Computed values

compound  space group  system  method  remark  result
NiPt2Co  P-1, no. 2  -  HSE06  -  density of states within about 0.4 eV of the Fermi energy 0.313 states/eV per atom; DOS spin polarization near EF -9.63 %; largest single-site spin moment (m_max) 2.258 μB
Ti5ZrO2  Imm2, no. 44  -  r2SCAN  doubtful: the cells may differ in a second way, such as a distortion that only some of them made, so their differences needn't come from the stated change  density of states within about 0.4 eV of the Fermi energy 0.556 states/eV per atom; maximum zone-centre phonon frequency ω_max of the modelled cell 601.8 1/cm
tungsten diboride  Cmmm, no. 65  -  HISS  -  density of states within about 0.4 eV of the Fermi energy 0.356 states/eV per atom
Al9Y2La  R-3m, no. 166  -  HSE06  -  density of states within about 0.4 eV of the Fermi energy 0.410 states/eV per atom
PbIr  P63/mmc, no. 194  -  r2SCAN  -  density of states within about 0.4 eV of the Fermi energy 0.539 states/eV per atom; maximum zone-centre phonon frequency ω_max of the modelled cell 160.0 1/cm
InGaY4Sb6  Cm  -  MS0  -  density of states within about 0.4 eV of the Fermi energy 0.186 states/eV per atom
NiHfSi4  C2/m, no. 12  -  HSEsol+SOC  -  density of states within about 0.4 eV of the Fermi energy 0.268 states/eV per atom
GaIn3N2Sb2  Cm, no. 8  -  HSE12s  -  density of states within about 0.4 eV of the Fermi energy 0.115 states/eV per atom
Cd3ZnAs8  P-3m1, no. 164  -  HSE06  -  density of states within about 0.4 eV of the Fermi energy 0.307 states/eV per atom; maximum zone-centre phonon frequency ω_max of the modelled cell 217.0 1/cm; ΔH_mix relative to CdAs2 (P-3m1) and ZnAs2 (P-3m1) 8.767 meV per atom
MgCuZn2Se4  I-42m  -  HISS  -  density of states within about 0.4 eV of the Fermi energy 0.461 states/eV per atom
Nb2AgCl12  P-1  -  rVV10  doubtful: the average over energy may be far from the value at the Fermi level itself, and can even change the other way  density of states within about 0.4 eV of the Fermi energy 0.236 states/eV per atom
GaB2N2As  P3m1, no. 156  keeping the GaB2N2P lattice  LAK  -  density of states within about 0.4 eV of the Fermi energy 0.102 states/eV per atom